monoclinic CeVO4Cl [C2/m, monoclinic] was studied in r²SCAN+U, where its elastic shear modulus equals 25 GPa and its Young's modulus of elasticity equals 69 GPa.